## monoclinic ZrO$_2$, defect pair of a substitutional C impurity at the O site and a substitutional F impurity at the O site, charge 0, spin 1/2, on the O site with 4 Zr at a mean 2.21 Å and the O site with 3 Zr at a mean 2.09 Å, about C1 symmetry, nucleus: Zr with 6 O at 2.07 to 2.33 Å and 1 C at 2.20 Å, 2.2 Å from the atom with the most spin
PBEsol on HSE06 geometries results
remark: this charge is never the stable one; the isotropic part is numerically unsure by about 3 MHz; the isotropic part lacks core polarization
isotropic ⁹¹Zr HFCC: -8.90 MHz